Simulation summary

[r2SCAN meta-GGA] CdSeO3 (space group Pnma): Cd root mean square displacement (1D RMSD) at 298 K = 0.094 Å, Se root mean square displacement (1D RMSD) at 298 K = 0.084 Å, O root mean square displacement (1D RMSD) at 298 K = 0.103 Å
[r2SCAN meta-GGA] Y3MgN (space group #221): ħω_max = 51 meV
[r2SCAN meta-GGA] K2NiF4-type potassium tetrafluorozincate, at 300 kelvin: median MFP of heat-carrying phonons = 8.6 nm, median group velocity vg of the heat carriers = 2.5 km/s, median lifetime of the phonons responsible for heat conduction = 2.6 ps
[r2SCAN+U and HSE06] ZnMnF4 (space group #30): strongest IR peak position = 331 cm^-1, IIR of the strongest band = 294 km/mol, combined IR intensity of all vibrational modes = 1430 km/mol, largest ωLO among the polar modes = 513 cm^-1
[r2SCAN+rVV10] K2S3 (potassium trisulfide) (space group #36): vibrational contribution to the free energy at 50 K = 31 meV atom⁻¹, vibrational contribution to the free energy at 100 K = 27 meV atom⁻¹, vibrational contribution to the free energy at 200 K = 6 meV atom⁻¹, vibrational contribution to the free energy at 298 K = -26 meV atom⁻¹, vibrational contribution to the free energy at 600 K = -165 meV atom⁻¹, vibrational contribution to the free energy at 1000 K = -409 meV atom⁻¹
[r2SCAN meta-GGA] NaGeSbO5 (space group #15): formation energy = -1.82 eV atom⁻¹
[r2SCAN+rVV10] RhSeF (space group #12), at 300 kelvin: phonon frequency at which cumulative κ_lat reaches 50% of the total = 72 cm^-1, phonon frequency at which cumulative κ_lat reaches 90% of the total = 143 cm^-1
[r2SCAN meta-GGA] SbO2 (space group Pna21), at 600 K: κ_lat = 3.0 W/m-K, monoisotopic lattice thermal conductivity = 3.0 W/m-K, polycrystalline lattice thermal conductivity (100 nm grain size) = 2.4 W/m-K, lattice thermal diffusivity (D_lat) = 1.0 mm²/s, constant-volume volumetric heat capacity ρc_v = 2.93 MJ/(m³ K), heat-capacity-weighted anharmonic phonon linewidth as a percentage of frequency = 3.7